Calculated properties

half-Heusler TiCoSb / revTPSS / computed direct band gap 1.85 eV
BiGa2S4 (P4/nnc) / r2SCAN+SOC / intrinsic thermopower at 900 K with a scattering rate proportional to the density of states 175 μV/K
Dy2SiAt2 (R-3m) / r2SCAN+rVV10 shifted to the HSE06 gap (remark: 4f levels left out) / direct absorption coefficient at 589 nm 30 per μm
LiLa2Ir4Ge3 (P-4m2) / r2SCAN / ηQ(La) 0.25
HgCdSe2 (Pmn21) / r2SCAN+rVV10 / mercury electric field gradient (Vzz) 0.82 ×10²¹ V/m² / ηQ(Hg) 0.64 / modulus of the mercury nuclear quadrupole coupling e²Qq/h 7.70 MHz / maximum mercury nuclear quadrupole resonance (NQR) frequency 4.10 MHz
Ti6AuBi2 (P-62m) / r2SCAN+SOC / magnetic anisotropy constant K 0.090 MJ/m³ / E_MAE 0.049 meV per magnetic atom
La2Ir2Al (C2/c) / r2SCAN / modulus of the iridium nuclear quadrupole coupling e²Qq/h 717 MHz / maximum iridium nuclear quadrupole resonance (NQR) frequency 399 MHz
BaSr3Ir (Cmcm) / r2SCAN+rVV10 / modulus of the iridium nuclear quadrupole coupling e²Qq/h 205 MHz / maximum iridium nuclear quadrupole resonance (NQR) frequency 117 MHz
Ba2HgO3 (R-3m) / r2SCAN / mercury electric field gradient (Vzz) -77.8 ×10²¹ V/m² / ηQ(Hg) 0.00
CsNpCl6 (P-1) / r2SCAN+rVV10 / distance between the nearest neptunium and chlorine atoms 2.52 Å / distance between the nearest cesium and chlorine atoms 3.65 Å
In6MoO12 (R-3), interstitial indium (In_i), at the defect's most favorable μ limit / r2SCAN with HSE06 band edges (remark: further charges may be stable) / formation energy ΔEf with the Fermi level at the center of the bandgap 0.11 eV
AuI7 (P-1), 197Au Mössbauer spectrum / r2SCAN+rVV10 / quadrupole splitting ΔEQ of Au 1.18 mm/s / gold electric field gradient (Vzz) 9.75 ×10²¹ V/m² / ηQ(Au) 0.97
In0.125Al0.6875Ga0.1875N/InxAl1−xN (x = 0.25) heterojunction, strained to GaN (0001) / HSE06+SOC / CBO (In0.25Al0.75N − In0.125Al0.6875Ga0.1875N) -0.354 eV / computed band gap of In0.125Al0.6875Ga0.1875N 3.979 eV
Zr2C (P-3m1) / r2SCAN / zirconium electric field gradient (Vzz) 1.46 ×10²¹ V/m² / modulus of the zirconium nuclear quadrupole coupling e²Qq/h 6.20 MHz / maximum zirconium nuclear quadrupole resonance (NQR) frequency 1.86 MHz / carbon electric field gradient (Vzz) 0.12 ×10²¹ V/m²
Ti2Ir3Sn2 (R3m) / r2SCAN / magnon stiffness constant D 907 meV Å² / exchange stiffness 3.0 pJ/m
Ag2BeSiSe4 (I-4) / r2SCAN / Ag root mean square displacement (1D RMSD) at 298 K 0.168 Å / Be root mean square displacement (1D RMSD) at 298 K 0.116 Å / Si root mean square displacement (1D RMSD) at 298 K 0.096 Å / Se root mean square displacement (1D RMSD) at 298 K 0.112 Å
Zr2CoCu (Amm2) / r2SCAN+SOC / mL(Co) with spins along the a direction 0.049 Bohr magnetons
ScZrAu2 (P4/mmm) / r2SCAN / gold electric field gradient (Vzz) -9.40 ×10²¹ V/m² / ηQ(Au) 0.00 / modulus of the gold nuclear quadrupole coupling e²Qq/h 124 MHz / maximum gold nuclear quadrupole resonance (NQR) frequency 62.2 MHz
columbite CoNb2O6 / LDA / formation energy from the elements -2.52 eV atom⁻¹
NiIr2F9 (P321) / r2SCAN+U / magnitude of the spin contribution to the iridium magnetic moment in the presence of SOC 0.02 Bohr magnetons
TiTaC2 (P4/mmm), neutral tantalum-site vacancy (VTa), Ta-rich growth conditions / r2SCAN / formation energy without structural relaxation 6.92 eV
CoCrS2 (P-4m2) / r2SCAN+rVV10 / Co root mean square displacement (1D RMSD) at 0 K 0.045 Å / Cr root mean square displacement (1D RMSD) at 0 K 0.044 Å / S root mean square displacement (1D RMSD) at 0 K 0.051 Å
FrCeAuTe3 (Cmcm), 197Au Mössbauer spectrum / r2SCAN+rVV10 / quadrupole splitting ΔEQ of Au -0.54 mm/s / gold electric field gradient (Vzz) -5.05 ×10²¹ V/m² / ηQ(Au) 0.18
CuHg2BS4 (I-4) / r2SCAN / root-mean-square displacement of copper along the c axis at 298 K 0.122 Å / root mean square atomic displacement (Cu, ⊥ c, 298 K) 0.127 Å / root-mean-square displacement of mercury along the c axis at 298 K 0.161 Å / root mean square atomic displacement (Hg, ⊥ c, 298 K) 0.141 Å / root-mean-square displacement of boron along the c axis at 298 K 0.092 Å / root mean square atomic displacement (B, ⊥ c, 298 K) 0.089 Å